{"formula": "Mo3TaN4", "sg": "C2/m", "xc": "PET-OMAD-S (machine-learned potential)", "lowest optical phonon at the zone centre (negative if imaginary) [cm⁻¹]": 117.2}
{"formula": "TiMnN2", "sg": "P63/mmc", "xc": "SevenNet-l3i5 (machine-learned potential)", "remark": "not the ground state", "lowest optical phonon at the zone centre (negative if imaginary) [cm⁻¹]": 82.25}
{"formula": "Zn2Ag3", "sg": "R-3m", "xc": "PET-MAD-S 1.6 (machine-learned potential)", "lowest optical phonon at the zone centre (negative if imaginary) [cm⁻¹]": 40.72}
{"formula": "PtPdTi2Si4", "sg": "Pm", "xc": "MACE-MPA-0 (machine-learned potential)", "remark": "doubtful: it relaxed to a cell whose proportions differ from the given one's by over 8%", "lowest optical phonon at the zone centre (negative if imaginary) [cm⁻¹]": 75.34}
{"formula": "CoScH2", "sg": "Pmmm", "xc": "DFT-PBEsol", "lowest optical phonon at the zone centre (negative if imaginary) [cm⁻¹]": 122.7}
{"formula": "L10 NiFe", "sg": "P4/mmm", "case": "+1.5% biaxial strain in the (100) plane", "xc": "SevenNet-l3i5 (machine-learned potential)", "lowest optical phonon at the zone centre (negative if imaginary) [cm⁻¹]": 172.7}
{"formula": "ordered Hf0.5Ti0.5Ir2", "sg": "F-43m", "xc": "PET-MAD-S 1.6 (machine-learned potential)", "lowest optical phonon at the zone centre (negative if imaginary) [cm⁻¹]": -107.8}
{"formula": "LaH2F", "sg": "P6/mmm", "xc": "SevenNet-l3i5+D3(BJ) (machine-learned potential)", "lowest optical phonon at the zone centre (negative if imaginary) [cm⁻¹]": -26.74}
{"formula": "ordered ZnS0.2Se0.4Te0.4", "sg": "R3m", "xc": "PET-OMAD-S (machine-learned potential)", "lowest optical phonon at the zone centre (negative if imaginary) [cm⁻¹]": 33.31}
{"formula": "In4PSb3", "sg": "P3m1", "xc": "PBE+D3(BJ)", "lowest optical phonon at the zone centre (negative if imaginary) [cm⁻¹]": 25.29}
{"formula": "PbRb2SeSO6", "sg": "R-3m", "xc": "SevenNet-0 (machine-learned potential)", "lowest optical phonon at the zone centre (negative if imaginary) [cm⁻¹]": 25.81}
{"formula": "TiIr4Al", "sg": "F-43m", "xc": "MACE-MPA-0 (machine-learned potential)", "lowest optical phonon at the zone centre (negative if imaginary) [cm⁻¹]": -97.80}